Calculated properties

According to DFT-r2SCAN, LiMgPaS₄ (Imma, orthorhombic) has a NN Li–S separation of 2.50 angstrom, a NN Pa–S separation of 2.59 angstrom and a NN Mg–S separation of 2.60 angstrom.
According to DFT-HSE06, Fe₄(PO₄)₃ (C2/c, monoclinic) has a calculated E_gap of 0.92 eV.